DFT results

crystal & symmetry & functional & result & measured \\
\hline
tetragonal Ba$_2$GaAl$_4$Ge$_3$ & P$\bar{4}$m2, #115 & r2SCAN & Ba 5d projected DOS at the Fermi level (states/eV per Ba atom) 0.32; Ga 4s projected DOS at the Fermi level (states/eV per Ga atom) 0.076; Ga 4p projected DOS at the Fermi level (states/eV per Ga atom) 0.28; Al 3p projected DOS at the Fermi level (states/eV per Al atom) 0.24; Ge 4s projected DOS at the Fermi level (states/eV per Ge atom) 0.061; Ge 4p projected DOS at the Fermi level (states/eV per Ge atom) 0.15 & - \\
trigonal CsSb(PO$_4$)$_2$ & P$\bar{3}$, #147 & r2SCAN shifted to the HSE06 gap & static index of refraction (electronic only) 1.62; optical dielectric constant 2.62; real part of the complex refractive index at 589 nm 1.64; optical anisotropy Δn in the long-wavelength limit 0.043; optical birefringence at 589 nm 0.049; Abbe's number 55 & - \\
cubic Ir$_7$Pt & Fm$\bar{3}$m, #225 & r2SCAN & heat of formation 0.1 eV per atom & - \\
BaNbF₆ & C2/m, monoclinic & r2SCAN & spin splitting between the valence band edges 5.01 eV; energy of the other spin channel's band edge above the conduction band minimum 0.44 eV & - \\
cubic U$_4$Ru$_7$Ge$_6$ & Im$\bar{3}$m, #229 & r2SCAN & absolute value of the spin moment μ$_S$ at the U site (SOC included) 1.61 Bohr magnetons; absolute value of the spin moment μ$_S$ at the Ru site (SOC included) 0.30 Bohr magnetons; net spin magnetisation including spin-orbit coupling 5.64 μB per formula unit & - \\
orthorhombic V$_2$FePd$_6$ & Fmmm, #69 & r2SCAN & electronic DOS at the Fermi energy 0.55 per eV per atom & - \\
orthorhombic TaRh$_6$In$_5$ & Cmmm, #65 & r2SCAN & elastic tensor component C$_{11}$ 266 GPa; elastic tensor component C$_{12}$ 120 GPa; elastic tensor component C$_{13}$ 150 GPa; elastic tensor component C$_{22}$ 259 GPa; elastic tensor component C$_{23}$ 155 GPa; elastic tensor component C$_{33}$ 223 GPa & - \\
tetragonal BaIrZnAl$_2$ & P4/mmm, #123 & r2SCAN & atomic volume 23 Å3/atom & - \\
cubic V$_6$CoSn & Pm$\bar{3}$, #200 & r2SCAN & EFG tensor eigenvalue V$_{zz}$ for V 3.10 ×10²¹ V/m²; V-site field-gradient asymmetry parameter 0.92; magnitude of e²qQ/h at the V site 3.89 MHz; position of the highest-frequency peak in the vanadium NQR spectrum 0.759 MHz; EFG tensor eigenvalue V$_{zz}$ for Co 1.23 ×10²¹ V/m²; Co-site field-gradient asymmetry parameter 0.31 & - \\
tetragonal La$_2$Pt$_6$GaB & I4mm, #107 & r2SCAN & electronic DOS at the Fermi energy 0.15 per eV per atom & - \\
trigonal MgSnTe$_2$ & P3m1, #156 & r2SCAN+rVV10 & mean Bader charge on magnesium atoms 1.59 e; mean Bader charge on tin atoms 0.74 e; mean Bader charge on tellurium atoms -1.16 e & - \\
triclinic Ni$_8$Pd$_2$Cu & P$\bar{1}$, #2 & r2SCAN & Pd magnetic moment 0.23 Bohr magnetons & - \\
monoclinic C$_{10}$H$_{13}$Cl$_3$CoN$_4$ & Cc, #9 & r2SCAN+rVV10 & hole effective mass at 4 degrees from the direction perpendicular to the bc plane 25 mₑ; b-axis hole effective mass 34 mₑ & - \\
triclinic Mg$_2$FeO$_3$ & P$\bar{1}$, #2 & r2SCAN+U shifted to the HSE06 gap & static index of refraction (electronic only) 1.86; optical dielectric constant 3.46; real part of the complex refractive index at 589 nm 1.89; optical anisotropy Δn in the long-wavelength limit 0.041; optical birefringence at 589 nm 0.049; Abbe's number 34 & Mg2FeO3 (phase not stated): refractive index 1.95 (at 589 nm) \\
orthorhombic Ru$_2$ZnP & Cmcm, #63 & r2SCAN & Ru 4d projected DOS at the Fermi level (states/eV per Ru atom) 0.75; Zn 3d projected DOS at the Fermi level (states/eV per Zn atom) 0.016; P 3p projected DOS at the Fermi level (states/eV per P atom) 0.092 & - \\
monoclinic MgSi$_{16}$O$_{32}$ & P2/m, #10 & r2SCAN & avg. Bader vol. (Mg) 47.1 Å^3; avg. Bader vol. (Si) 2.7 Å^3; avg. Bader vol. (O) 18.7 Å^3 & - \\